First-principles data

Crystal; System; Method; Hirshfeld charge of the ruthenium atom [e]; Least positive Hirshfeld partial charge among the CO ligands [e]; Most positive Hirshfeld charge on a single CO ligand [e]; Hirshfeld charge on the dinitrogen ligand [e]
gaseous Ru(CO)4(N2); name: tetracarbonyl(dinitrogen)ruthenium; ωB97X-D3(BJ); 0.20; -0.09; -0.02; 0.08